Simulation summary

IrNiF6 [P-31c, trigonal] / r2SCAN+U (remark: without LO-TO splitting) / top optical phonon 643 cm-1